Relaxed structures from a DFT study of the Ga vacancy at the Ga core of the 90° Shockley partial in GaSb (F-43m)

They can include metastable forms and reference structures, such as a clean host or a free molecule. Learned potentials proposed many of the starting structures, and made any amorphous part.

The defect in the dipole's cell (Ga287Sb288, charge +2), relaxed in r2SCAN:
575
Lattice="21.2393 -21.3152 0.0118 23.7565 21.3152 -0.032 0 0 17.3492" pbc="T T T"
Sb 22.159 -18.203 0.018
Ga 24.64 -17.304 0.022
Sb 16.983 -14.642 0.017
Sb 24.509 -14.649 0.016
Ga 19.492 -13.75 0.019
Ga 26.982 -13.732 0.024
Sb 11.882 -11.113 0.022
Sb 19.445 -11.086 0.015
Sb 26.933 -11.085 0.012
Ga 14.398 -10.186 0.012
Ga 21.954 -10.205 0.012
Ga 29.419 -10.198 -0.001
Sb 29.428 -7.553 0.002
Sb 14.422 -7.5 0.004
Sb 21.977 -7.543 0.01
Ga 24.485 -6.655 0.006
Ga 31.919 -6.687 0.018
Ga 9.357 -6.592 0.009
Ga 16.961 -6.639 0.014
Sb 17.049 -3.972 0.024
Sb 24.593 -3.993 0.004
Sb 31.966 -4.038 0.015
Ga 4.169 -3.117 0.008
Ga 19.602 -3.108 0.011
Ga 27.104 -3.093 -0.003
Sb 19.884 -0.453 0.048
Ga 1.269 0.455 0.018
Ga 22.43 0.455 0.01
Sb 22.809 3.099 0
Sb 38.364 3.059 0.006
Ga 25.345 4.011 -0.003
Ga 40.863 4.014 -0.006
Ga 10.761 4.111 0.017
Sb 18.002 6.631 -0.001
Sb 33.094 6.595 0.022
Sb 25.485 6.669 -0.002
Ga 20.498 7.529 -0.007
Ga 35.629 7.508 -0.006
Ga 28.015 7.551 0.001
Sb 13.134 10.213 -0.012
Sb 20.556 10.187 0.001
Sb 28.072 10.219 -0.003
Ga 15.618 11.065 0.027
Ga 23.047 11.092 -0.009
Ga 30.595 11.108 0.011
Sb 23.027 13.754 -0.012
Sb 30.597 13.788 -0.008
Ga 18.067 14.583 -0.015
Ga 25.522 14.646 -0.016
Sb 25.426 17.307 -0.023
Ga 20.422 18.186 -0.017
Sb 3.817 -0.457 0.063
Ga 9.026 0.544 0.053
Ga 33.068 3.903 0.067
Sb 15.593 13.7 0.068
Ga 34.472 -3.251 0.187
Sb 34.998 -0.673 0.694
Sb 37.641 -0.654 1.916
Ga 13.139 -6.535 2.146
Sb 13.132 -3.834 2.121
Sb 31.093 -0.494 2.116
Sb 15.886 -0.384 2.134
Ga 26.236 0.462 2.092
Ga 42.555 0.471 2.139
Sb 11.814 2.909 2.106
Sb 26.606 3.105 2.149
Ga 14.112 4.11 2.14
Ga 9.446 7.595 2.136
Sb 21.674 17.29 2.149
Ga 24.148 18.192 2.145
Sb 18.413 -18.194 2.18
Ga 20.906 -17.295 2.184
Sb 20.767 -14.642 2.181
Sb 28.227 -14.646 2.176
Ga 15.66 -13.802 2.184
Ga 23.26 -13.756 2.18
Sb 15.65 -11.112 2.18
Sb 23.208 -11.1 2.175
Sb 30.636 -11.092 2.164
Ga 33.131 -10.267 2.165
Ga 10.618 -10.192 2.191
Ga 18.171 -10.209 2.185
Ga 25.698 -10.205 2.178
Sb 25.715 -7.551 2.171
Sb 33.117 -7.644 2.167
Sb 10.628 -7.498 2.181
Sb 18.2 -7.532 2.191
Ga 20.728 -6.658 2.179
Ga 28.207 -6.666 2.166
Sb 5.474 -3.986 2.18
Sb 20.834 -3.992 2.184
Sb 28.295 -4.011 2.162
Ga 38.014 -3.269 2.168
Ga 30.792 -3.151 2.187
Ga 7.993 -3.082 2.182
Ga 15.724 -3.052 2.158
Ga 23.364 -3.098 2.167
Sb 7.755 -0.408 2.195
Sb 23.673 -0.446 2.152
Ga 5.132 0.462 2.187
Ga 18.536 0.452 2.158
Sb 4.656 3.102 2.174
Sb 19.035 3.082 2.158
Ga 36.942 3.852 2.167
Ga 7.113 4.018 2.156
Ga 21.564 3.983 2.155
Ga 29.187 3.963 2.157
Sb 21.723 6.642 2.162
Sb 29.282 6.636 2.16
Sb 36.887 6.559 2.157
Sb 14.319 6.729 2.163
Ga 16.811 7.544 2.169
Ga 31.832 7.49 2.203
Ga 24.231 7.55 2.161
Sb 16.847 10.184 2.187
Sb 24.294 10.212 2.162
Sb 31.862 10.184 2.177
Ga 19.325 11.081 2.168
Ga 26.804 11.104 2.16
Sb 19.299 13.732 2.168
Sb 26.794 13.769 2.155
Ga 21.776 14.634 2.159
Ga 29.306 14.663 2.157
Sb 23.83 20.855 2.154
Ga 35.595 -6.803 2.277
Sb 34.287 3.008 2.29
Sb 35.565 -4.174 2.377
Ga 33.544 0.445 2.606
Sb 11.889 -0.224 4.014
Sb 41.26 -0.462 4.243
Ga 29.853 0.448 4.234
Ga 38.678 0.452 4.199
Ga 10.791 4.146 4.174
Sb 22.167 -18.207 4.348
Ga 24.645 -17.308 4.348
Sb 16.979 -14.655 4.345
Sb 24.505 -14.658 4.347
Ga 19.49 -13.764 4.345
Ga 26.983 -13.77 4.342
Sb 19.449 -11.101 4.343
Sb 26.918 -11.123 4.342
Ga 14.388 -10.174 4.338
Ga 21.957 -10.216 4.341
Ga 29.395 -10.24 4.332
Sb 21.984 -7.556 4.336
Sb 29.383 -7.61 4.335
Sb 14.398 -7.478 4.321
Ga 31.883 -6.839 4.336
Ga 24.487 -6.659 4.335
Ga 16.934 -6.599 4.347
Sb 31.88 -4.224 4.331
Sb 24.594 -4.002 4.326
Sb 16.993 -3.915 4.35
Ga 4.157 -3.128 4.344
Ga 19.564 -3.084 4.336
Ga 27.098 -3.104 4.324
Ga 11.871 -2.914 4.328
Sb 3.861 -0.462 4.325
Sb 27.358 -0.451 4.294
Sb 19.789 -0.426 4.344
Ga 1.326 0.459 4.32
Ga 22.396 0.453 4.313
Sb 22.803 3.096 4.316
Sb 38.334 3.094 4.319
Sb 8.353 3.188 4.348
Sb 15.341 3.167 4.289
Ga 17.867 3.988 4.334
Ga 25.346 3.996 4.311
Ga 40.861 4.001 4.307
Sb 18.007 6.645 4.342
Sb 25.485 6.659 4.322
Sb 10.671 6.761 4.315
Ga 20.503 7.532 4.331
Ga 28.014 7.542 4.322
Ga 35.627 7.491 4.336
Ga 13.138 7.625 4.333
Sb 13.128 10.245 4.343
Sb 20.558 10.187 4.332
Sb 28.069 10.213 4.325
Ga 23.047 11.093 4.332
Ga 30.593 11.103 4.337
Sb 23.026 13.752 4.328
Sb 30.594 13.785 4.326
Ga 18.068 14.603 4.345
Ga 25.52 14.64 4.323
Sb 25.418 17.299 4.314
Ga 20.431 18.201 4.313
Sb 11.878 -11.125 4.355
Ga 9.355 -6.593 4.354
Sb 39.234 -4.064 4.361
Sb 9.333 -3.904 4.352
Ga 8.912 0.58 4.367
Ga 14.725 0.557 4.352
Sb 30.419 3.061 4.353
Sb 33.086 6.584 4.405
Ga 15.63 11.046 4.365
Sb 15.614 13.672 4.407
Ga 34.291 -3.28 4.543
Ga 33.05 3.89 4.465
Sb 33.794 -0.688 5.068
Sb 31.135 -0.664 6.256
Sb 37.685 -0.501 6.432
Ga 42.537 0.458 6.413
Ga 11.747 0.673 6.427
Sb 23.858 20.871 6.45
Sb 18.387 -18.205 6.511
Ga 20.888 -17.311 6.513
Sb 20.755 -14.654 6.516
Sb 28.218 -14.636 6.519
Ga 15.71 -13.754 6.514
Ga 23.25 -13.77 6.515
Sb 15.675 -11.082 6.499
Sb 23.196 -11.112 6.512
Sb 30.635 -11.079 6.506
Ga 10.617 -10.203 6.526
Ga 18.192 -10.197 6.505
Ga 25.686 -10.221 6.506
Ga 33.125 -10.236 6.526
Sb 25.697 -7.57 6.505
Sb 33.115 -7.611 6.532
Sb 10.62 -7.511 6.525
Sb 18.219 -7.529 6.492
Ga 20.742 -6.654 6.497
Ga 28.187 -6.699 6.502
Ga 13.143 -6.574 6.502
Sb 28.244 -4.057 6.5
Sb 5.446 -4.009 6.52
Sb 20.849 -3.992 6.482
Sb 13.163 -3.876 6.479
Ga 30.736 -3.264 6.478
Ga 37.976 -3.165 6.509
Ga 7.953 -3.107 6.509
Ga 23.376 -3.098 6.488
Ga 15.737 -2.999 6.537
Sb 7.616 -0.438 6.496
Sb 23.667 -0.445 6.464
Ga 5.057 0.461 6.483
Ga 18.525 0.465 6.529
Ga 26.196 0.477 6.466
Sb 4.646 3.105 6.502
Sb 19.073 3.094 6.5
Sb 26.58 3.116 6.489
Sb 11.845 3.292 6.474
Ga 7.098 4.032 6.517
Ga 21.596 3.987 6.487
Ga 29.141 3.997 6.488
Ga 37.049 3.981 6.527
Ga 14.338 4.109 6.517
Sb 21.738 6.65 6.498
Sb 36.954 6.647 6.503
Sb 14.342 6.735 6.504
Sb 29.263 6.658 6.501
Ga 24.245 7.545 6.493
Ga 31.805 7.525 6.541
Ga 9.435 7.605 6.482
Ga 16.833 7.563 6.52
Sb 16.857 10.199 6.537
Sb 24.298 10.208 6.498
Sb 31.851 10.203 6.515
Ga 19.341 11.077 6.504
Ga 26.806 11.092 6.497
Sb 19.317 13.721 6.5
Sb 26.785 13.757 6.493
Ga 29.294 14.64 6.495
Ga 21.783 14.651 6.495
Sb 21.683 17.31 6.486
Ga 24.16 18.206 6.484
Ga 35.604 -6.791 6.581
Sb 35.575 -4.161 6.648
Sb 34.522 3.06 6.635
Sb 15.856 -0.317 6.651
Ga 35.25 0.491 6.941
Ga 30.1 0.453 8.534
Sb 14.436 -7.528 8.643
Sb 17.074 -3.977 8.637
Ga 11.746 -3.121 8.621
Sb 11.07 -0.508 8.618
Sb 19.932 -0.451 8.61
Sb 41.431 -0.46 8.626
Sb 27.502 -0.449 8.576
Ga 38.935 0.435 8.551
Ga 22.461 0.458 8.62
Sb 30.45 3.091 8.631
Sb 22.156 -18.21 8.68
Ga 24.632 -17.313 8.683
Sb 24.506 -14.655 8.683
Sb 16.985 -14.645 8.687
Ga 19.495 -13.755 8.687
Ga 26.974 -13.732 8.675
Sb 11.88 -11.118 8.698
Sb 19.448 -11.09 8.679
Sb 26.93 -11.084 8.675
Ga 14.402 -10.209 8.671
Ga 21.956 -10.207 8.679
Ga 29.41 -10.183 8.667
Sb 21.979 -7.543 8.672
Sb 29.424 -7.542 8.675
Ga 9.306 -6.665 8.698
Ga 24.485 -6.652 8.672
Ga 31.919 -6.685 8.691
Ga 16.968 -6.646 8.66
Sb 39.228 -4.088 8.655
Sb 9.225 -4 8.704
Sb 24.592 -3.989 8.663
Sb 31.966 -4.035 8.69
Ga 4.177 -3.106 8.698
Ga 19.623 -3.104 8.654
Ga 27.102 -3.091 8.662
Sb 3.908 -0.438 8.708
Ga 1.332 0.454 8.67
Sb 8.296 3.137 8.693
Sb 22.821 3.103 8.659
Sb 38.367 3.059 8.68
Sb 15.523 3.26 8.698
Ga 33.063 3.9 8.741
Ga 25.351 4.009 8.66
Ga 40.869 4.011 8.666
Ga 10.702 4.15 8.676
Ga 17.997 4.076 8.684
Sb 33.09 6.592 8.697
Sb 18.07 6.708 8.687
Sb 25.484 6.665 8.668
Sb 10.651 6.766 8.659
Ga 28.01 7.54 8.674
Ga 35.626 7.504 8.67
Ga 13.139 7.6 8.675
Ga 20.554 7.578 8.674
Sb 13.131 10.22 8.672
Sb 20.583 10.225 8.678
Sb 28.058 10.203 8.673
Ga 15.62 11.071 8.706
Ga 23.07 11.117 8.668
Ga 30.577 11.077 8.688
Sb 15.595 13.705 8.745
Sb 30.556 13.746 8.675
Sb 23.04 13.774 8.665
Ga 18.071 14.587 8.661
Ga 25.534 14.661 8.664
Sb 25.435 17.321 8.658
Ga 20.429 18.189 8.658
Ga 8.593 0.476 8.771
Ga 34.472 -3.25 8.862
Ga 14.897 0.709 9.005
Sb 34.996 -0.672 9.372
Ga 12.713 0.708 10.209
Sb 37.644 -0.651 10.589
Sb 13.256 -3.912 10.729
Sb 28.197 -14.615 10.843
Sb 15.654 -11.118 10.848
Sb 23.205 -11.098 10.847
Sb 30.623 -11.061 10.836
Ga 33.125 -10.254 10.843
Ga 18.176 -10.216 10.848
Ga 25.694 -10.202 10.846
Sb 33.115 -7.634 10.844
Sb 18.208 -7.541 10.843
Sb 25.709 -7.547 10.842
Ga 20.733 -6.659 10.842
Ga 28.2 -6.658 10.842
Ga 13.182 -6.596 10.793
Sb 20.848 -3.993 10.835
Sb 28.286 -4.003 10.836
Ga 38.015 -3.266 10.843
Ga 15.865 -3.059 10.808
Ga 23.374 -3.094 10.83
Sb 31.077 -0.491 10.789
Sb 16.419 -0.438 10.84
Sb 23.68 -0.441 10.796
Ga 18.897 0.452 10.842
Ga 26.236 0.464 10.753
Ga 42.589 0.474 10.808
Sb 19.144 3.108 10.847
Sb 26.606 3.108 10.822
Sb 11.892 3.191 10.79
Ga 36.942 3.85 10.842
Ga 21.636 4.008 10.84
Ga 29.185 3.964 10.831
Ga 7.037 4.062 10.826
Ga 14.302 4.182 10.828
Sb 29.282 6.637 10.836
Sb 36.888 6.557 10.832
Sb 21.761 6.663 10.841
Ga 9.409 7.635 10.809
Ga 24.259 7.566 10.84
Sb 24.308 10.225 10.84
Ga 19.344 11.104 10.847
Ga 26.814 11.114 10.84
Sb 19.31 13.75 10.845
Sb 26.799 13.777 10.837
Ga 21.787 14.649 10.837
Ga 29.307 14.671 10.846
Sb 21.683 17.303 10.826
Ga 24.157 18.204 10.826
Sb 23.88 20.871 10.821
Sb 18.419 -18.194 10.854
Ga 20.913 -17.297 10.858
Sb 20.768 -14.642 10.854
Ga 15.663 -13.807 10.855
Ga 23.261 -13.757 10.853
Ga 10.623 -10.189 10.872
Sb 10.641 -7.494 10.86
Sb 5.476 -3.978 10.875
Ga 30.784 -3.148 10.86
Ga 7.983 -3.043 10.906
Ga 5.114 0.457 10.925
Sb 4.611 3.096 10.851
Sb 14.362 6.788 10.859
Ga 31.832 7.491 10.88
Ga 16.856 7.587 10.855
Sb 16.866 10.216 10.868
Sb 31.866 10.185 10.855
Ga 35.594 -6.799 10.954
Sb 34.283 3.007 10.965
Sb 35.566 -4.17 11.053
Sb 7.691 -0.374 11.091
Ga 33.532 0.445 11.279
Sb 12.775 -0.411 12.615
Ga 12.1 -2.999 12.931
Sb 41.273 -0.457 12.907
Ga 29.836 0.449 12.913
Ga 38.687 0.455 12.868
Ga 10.648 4.167 12.942
Sb 22.159 -18.205 13.035
Ga 24.634 -17.306 13.041
Sb 24.497 -14.655 13.028
Sb 16.98 -14.649 13.022
Ga 19.493 -13.759 13.02
Ga 26.969 -13.755 13.026
Sb 11.885 -11.126 13.032
Sb 19.447 -11.095 13.019
Sb 26.91 -11.111 13.017
Ga 14.399 -10.187 13.013
Ga 21.956 -10.211 13.016
Ga 29.387 -10.231 13.015
Sb 29.376 -7.601 13.012
Sb 14.422 -7.498 12.993
Sb 21.977 -7.548 13.013
Ga 31.878 -6.832 13.012
Ga 24.482 -6.656 13.012
Ga 16.962 -6.634 13.016
Ga 9.402 -6.516 13.031
Sb 31.874 -4.218 13.005
Sb 39.234 -4.061 13.036
Sb 17.063 -3.964 13.014
Sb 24.585 -3.995 13.005
Sb 9.437 -3.803 13.032
Ga 4.155 -3.113 13.036
Ga 19.622 -3.099 13.012
Ga 27.091 -3.1 13.003
Sb 27.336 -0.445 12.975
Ga 15.238 0.434 13.009
Ga 1.33 0.462 13.028
Ga 22.516 0.454 13.018
Sb 15.438 3.112 12.96
Sb 22.841 3.106 13.012
Sb 30.414 3.061 13.03
Sb 38.338 3.095 12.993
Sb 8.22 3.211 13.009
Ga 17.915 4 13.001
Ga 25.371 4.008 12.999
Ga 40.866 4.005 12.983
Sb 18.038 6.653 13.018
Sb 25.504 6.671 13.004
Sb 10.652 6.783 12.954
Ga 20.526 7.543 13.007
Ga 35.628 7.49 13.012
Ga 13.127 7.638 13.013
Ga 28.03 7.559 13.002
Sb 20.569 10.195 13.009
Sb 28.089 10.232 13.003
Sb 13.122 10.255 13.019
Ga 15.626 11.051 13.044
Ga 23.056 11.101 13.009
Ga 30.614 11.135 13.013
Sb 23.031 13.759 13.006
Sb 30.634 13.824 13.004
Ga 18.068 14.607 13.022
Ga 25.523 14.648 13.004
Sb 25.42 17.307 12.996
Ga 20.431 18.205 12.988
Sb 19.975 -0.45 13.064
Sb 3.861 -0.447 13.071
Ga 33.047 3.89 13.141
Sb 33.086 6.584 13.082
Sb 15.613 13.677 13.083
Ga 34.286 -3.277 13.217
Ga 8.91 0.657 13.321
Sb 33.785 -0.686 13.742
Ga 11.186 0.668 14.369
Sb 31.127 -0.663 14.932
Sb 37.685 -0.499 15.1
Ga 42.521 0.461 15.091
Sb 11.78 3.2 15.081
Ga 14.252 4.05 15.102
Sb 23.831 20.868 15.133
Sb 18.386 -18.201 15.192
Ga 20.886 -17.304 15.199
Sb 20.753 -14.647 15.197
Sb 28.208 -14.605 15.206
Ga 23.249 -13.764 15.197
Ga 15.71 -13.746 15.194
Sb 15.673 -11.073 15.188
Sb 23.193 -11.106 15.191
Sb 30.636 -11.084 15.179
Ga 10.626 -10.187 15.198
Ga 18.193 -10.195 15.189
Ga 25.684 -10.22 15.19
Ga 33.121 -10.229 15.202
Sb 25.693 -7.568 15.185
Sb 33.112 -7.606 15.206
Sb 10.649 -7.489 15.192
Sb 18.217 -7.529 15.189
Ga 20.74 -6.655 15.186
Ga 28.184 -6.7 15.184
Ga 13.179 -6.579 15.176
Sb 28.239 -4.057 15.179
Sb 5.48 -3.99 15.187
Sb 20.85 -3.993 15.189
Sb 13.24 -3.892 15.178
Ga 30.732 -3.264 15.155
Ga 37.975 -3.164 15.183
Ga 15.819 -3.065 15.196
Ga 23.378 -3.099 15.182
Ga 7.983 -3.041 15.188
Sb 23.683 -0.446 15.206
Ga 18.697 0.452 15.231
Ga 26.206 0.479 15.176
Sb 4.64 3.111 15.2
Sb 19.083 3.093 15.183
Sb 26.588 3.12 15.181
Ga 21.601 3.992 15.176
Ga 29.147 4.002 15.171
Ga 37.051 3.981 15.201
Ga 7.078 4.078 15.201
Sb 36.957 6.648 15.178
Sb 14.324 6.691 15.154
Sb 21.743 6.65 15.178
Sb 29.27 6.665 15.18
Ga 16.81 7.541 15.18
Ga 31.811 7.535 15.217
Ga 9.44 7.596 15.155
Ga 24.25 7.551 15.173
Sb 16.847 10.181 15.209
Sb 24.304 10.211 15.175
Sb 31.861 10.216 15.19
Ga 19.331 11.065 15.177
Ga 26.813 11.101 15.173
Sb 19.31 13.711 15.175
Sb 26.799 13.766 15.168
Ga 21.776 14.645 15.17
Ga 29.309 14.661 15.168
Sb 21.674 17.304 15.162
Ga 24.149 18.204 15.16
Ga 35.602 -6.788 15.256
Sb 35.574 -4.158 15.321
Sb 7.574 -0.402 15.341
Sb 16.119 -0.411 15.31
Ga 5.036 0.463 15.274
Sb 34.523 3.061 15.308
Ga 35.249 0.491 15.611
Sb 11.732 -0.227 16.883
Ga 38.924 0.434 17.225
Ga 30.11 0.452 17.217
Sb 39.222 -4.092 17.329
Sb 9.321 -3.907 17.345
Ga 11.841 -2.902 17.265
Sb 27.516 -0.452 17.271
Sb 41.415 -0.463 17.3
Ga 14.567 0.572 17.306
Sb 8.336 3.146 17.336
Sb 30.458 3.091 17.309
Sb 15.31 3.162 17.335
Ga 17.845 3.973 17.333
Sb 10.671 6.733 17.317
Ga 13.138 7.592 17.326
